## BaTiO3 (space group No. 99), tetragonal perovskite structure, shear on the (011) plane in the [100] direction, all other stress components relaxed
r2SCAN results
remark: in r2SCAN the structure is unstable, or nearly so, even before it's strained
d(Ti–O) of the most stretched bond at shear strain γ = 0%: 1.993 Å
d(Ti–O) of the most stretched bond at shear strain γ = 1.4%: 2.155 Å
d(Ti–O) of the most stretched bond at shear strain γ = 1.92%: 2.168 Å
d(Ti–O) of the most stretched bond at shear strain γ = 2.4%: 2.171 Å
d(Ti–O) of the most stretched bond at shear strain γ = 3.5%: 2.176 Å
d(Ti–O) of the most stretched bond at shear strain γ = 7%: 2.199 Å